DFT results

rhombohedral CdInPSe (R3m, #160) by PBEsol -> lattice parameter a 4.207 Å, c-axis length 20.91 Å, mass per unit volume 5.241 g cm⁻³, mean nearest-neighbour (NN) spacing 2.557 Å, mean Cd–neighbor distance (4 nearest neighbors) 2.612 Å